DFT results

| crystal | symmetry | case | theory | mean electron effective mass [m_e] |
|---|---|---|---|---|
| CdKCO3F | P-6m2, No. 187 | external pressure of 3 GPa | PBEsol | 0.41 |
| CsLi2I3 | P-4m2 | - | AM05 | 0.32 |